Formula & Case & Method & Remark & Length of the C–H bond [angstrom] & Length of the C–N bond [angstrom] & Minimum C–C bond length [angstrom] & Largest bonded C–C distance [angstrom] & Height relative to the topmost heavy atom of the surface before adsorption [angstrom] \\
\hline
(101) surface of α-cristobalite SiO$_2$ with a single-silanol density of 4.9 nm⁻² & C atom (bonded to H, N and 2 C; one of 4 alike) of intact adsorbed bis(N,N'-diisopropylacetamidinato)magnesium, 0.61 nm⁻² coverage & r2SCAN+rVV10 & at best metastable, as a reacted form is lower & 1.10 & 1.46 & 1.52 & 1.53 & 3.0 \\